{"formula": "amorphous Ga-Zn mixed oxide with a molar Ga-to-Zn ratio of 5:1", "case": "O atom (bonded to 2 Ga and 1 Zn; to 3 Ga and 1 Zn without the defect; 2.02 Å from the defect) at interstitial H (charge -1; as a hydroxyl; nearest metals Ga at 2.4 Å, Ga at 2.6 Å, Ga at 2.6 Å, Ga at 2.8 Å and Zn at 2.8 Å)", "xc": "HSE06 on r2SCAN geometries", "remark": "such values missed their lab check; a learned potential made the glass; it may ionize in a larger cell; metals trap two of the electrons, and in HSE06 such forms are almost never as stable as charge +1; includes a lasting rearrangement of the glass", "quadrupole coupling C_Q of ¹⁷O [MHz]": 3.70}